DFT results

* gamma-tungstic oxide, geometry optimized with r2SCAN: diffusion Monte Carlo E_coh 6.18 eV/atom [lab value: cohesive energy = 2439.8 kJ/mol (standard enthalpy of atomisation at 298 K)]
* Cr5B3 (space group No. 140): r²SCAN+rVV10 E_coh 5.01 eV/atom
* VMg2BiO6 (space group No. 62): r2SCAN E_coh 5.22 eV/atom
* mullite-type Mn2BiO5: r2SCAN E_coh 4.74 eV/atom
* Lu5Ge3 (space group No. 193): r²SCAN+rVV10 E_coh 5.29 eV/atom
* Ni2B (dinickel boride) (space group No. 140), geometry optimized with r2SCAN: RPA E_coh 4.92 eV/atom
* NaCl-type cerium monosulfide: r²SCAN+rVV10 E_coh 6.06 eV/atom [lab value: cohesive energy = 288.83 kcal/mol]
* B2 AgY: r2SCAN E_coh 3.83 eV/atom